Formula	Space group	Functional	Remark	Calculated band gap [eV]
Cs2KLuF6	Fm-3m	HSE	-	8.50
tetragonal ScPd12Bi3	No. 123	r²SCAN	-	0.00
triclinic C38H8F20Mo2N2O8	No. 2	HSE	-	1.93
RbAuUTeSe2	Cmcm	HSE	-	1.35
monoclinic CsTl2MoBr8	No. 10	HSE	-	0.45
HfF4·3H2O	P21/c	HSE	-	8.26
CsKCdH4	Cmcm	HSE	-	3.75
tetragonal VPd6Sb	No. 123	r²SCAN	-	0.00
trigonal BaCo2(PO4)2	No. 147	HSE	-	5.08
rhombohedral TlFe(CO3)2	No. 148	HSE	-	3.16
monoclinic EuCl2F	No. 15	HSE	-	1.93
Ba2InWO6	I4/mmm	HSE	-	1.51
Pb3CuGe5O14	C2/c	HSE	-	3.69
K3Dy3PaS8	R-3m	r2SCAN+rVV10	4f levels left out	0.56
monoclinic Rh2SeSCl2	No. 8	r2SCAN+rVV10	-	1.01
cubic MgFePdPt	No. 216	HSE	-	0.00
trigonal HfTiN	No. 156	HSE	-	0.00
trigonal TmYO2(CN2)	No. 156	r²SCAN	4f levels left out	4.41
triclinic C12H15CuN3O5	No. 2	HSE	-	4.05
monoclinic C7H11NO4	No. 4	HSE	-	6.31
orthorhombic NaAm(CO3)2	No. 26	HSE	-	3.20
tetragonal BiU2N2	No. 139	HSE	-	0.00
monoclinic C9H8O2S	No. 4	HSE	-	4.28
tetragonal SrB2S4	No. 87	HSE	-	3.80